Calculated properties

orthorhombic AsS4Sc5 (Immm) was studied in r²SCAN, where its modulus of rigidity equals 61 GPa and its modulus of elasticity equals 153 GPa.
cubic Ga3Ni4Ti (Im-3m) was studied in r²SCAN, where its modulus of rigidity equals 60 GPa and its modulus of elasticity equals 161 GPa.
orthorhombic MgO3Pb2 (Pnma) was studied in r²SCAN, where its modulus of rigidity equals 19 GPa and its modulus of elasticity equals 47 GPa.
Within r²SCAN, tetragonal Cu2Pd5Sb (I4/mmm) is found to have a modulus of rigidity of 48 GPa and a modulus of elasticity of 131 GPa.